First-principles data

Compound & Case & Theory & Remark & Formation energy at the VBM for charge state +2 [eV] & Formation energy at the VBM for charge state +1 [eV] & Formation energy with the Fermi level at midgap [eV] \\
\hline
zinc blende cadmium monosulfide & W replacing Cd, best-case growth conditions for incorporation, μ_W = 0 eV and μ_Cd = -0.26 eV with the elemental standard states as zero & r2SCAN with HSE06 band edges & not checked against measurements & -0.24 & 1.57 & 1.86 \\